BEEF-vdW gives Ti3WSi3Ge (Pm, No. 6) an average DOS within approximately ±0.2 eV of the Fermi level of 0.516 states/eV per atom. AM05 predicts that LuPd4In (F-43m) (on the lattice of LuCu4In) has an average DOS within approximately ±0.2 eV of the Fermi level of 0.495 states/eV per atom. HSE06 hybrid DFT gives ZnMnSi (I4/mmm, No. 139) an average DOS within approximately ±0.2 eV of the Fermi level of 0.401 states/eV per atom, a spin polarization around the Fermi energy of -34.45 % and a largest local magnetic moment (spin contribution) of 3.879 Bohr magnetons. DFT-LDA gives AgCd5 (P4/mmm, No. 123) an average DOS within approximately ±0.2 eV of the Fermi level of 0.362 states/eV per atom.